Calculated properties

compound	space group	case	method	remark	result
Mg5Pt20Zn13Sn2	C2/m	intermediate pair configuration	HSE12	doubtful: it includes the strain energy of another functional's geometry	E(pair) − E(isolated defects) -0.030 eV
LaPd4Ga	Cmmm	Pb substituting for Ga, 1 in 6	r2SCAN+SOC	-	electronic density of states near the Fermi level (within about 0.4 eV) 0.357 states/eV per atom
TaNbC2	P-3m1	-	DFT (r2SCAN)	doubtful	electronic density of states near the Fermi level (within about 0.4 eV) 0.371 states/eV per atom
CsRbBr2F2	I4mm	(110) slab, film thickness 11.8 Å	r2SCAN+SOC	-	theoretical lowest direct bandgap 2.878 eV
Ta8Nb2C5	P-1	neutral Ta vacancy (site 2 of 4), 30-atom cell, from the pure elements	BEEF-vdW	doubtful: it includes the strain energy of another functional's geometry	energy of formation 5.25 eV
AgNCO	P2_1/m	mercury substitutional on silver, 1/8 substitution	rVV10	-	theoretical widest band gap in the vicinity of the Fermi level 2.267 eV; theoretical HOMO-LUMO energy gap ΔE_HL 0.071 eV
Cu3AgGe2S6	P1	-	PET-OMAD-S (machine-learned potential)	-	mean atomic volume 18.7 Å³/atom
Ti4IrRh	P4/mmm	(101) surface, 11.6 Å film	hybrid DFT (HSE06)	-	theoretical E_gap 0.00 eV
Hf2ZrIr9	P4/mmm	-	SCAN	doubtful: it includes the strain energy of another functional's geometry	formation energy per atom -0.89 eV/atom
Cs2TiF4Cl2	C2/m	(010) surface, 13.7 Å film	hybrid DFT (HSE06)	-	ionisation energy 8.19 eV
CuGe2As3	Cc	(010) slab, film thickness 11.9 Å	DFT (r2SCAN)	-	γ_surf 0.73 J/m²
Sr5Se4Te	I4/m	(100) surface, 5.0 Å film	GAM	-	ionisation energy 4.39 eV